DFT results

Calculations on Nb4N5 (100) (I4/m) (3.4 Å film) with HISS+SOC (remark: doubtful: it includes the strain energy of another functional's geometry) yield a surface energy of 1.9 J/m2. Calculations on Cr3Fe3GeAs2 (10-10) (P-62m) (5.1 Å film) with r2SCAN (remark: doubtful) yield a surface energy of 1.3 J/m2. Calculations on the (100) surface of Au2Ag3Zn6 (C2/m) (6.2 Å film) with LDA (remark: doubtful: it includes the strain energy of another functional's geometry) yield a surface energy of 1.0 J/m2. With r2SCAN, we obtain for the (100) surface of SrCa2Ga2 (I4/mmm) (9.7 Å film) a surface energy of 0.5 J/m2.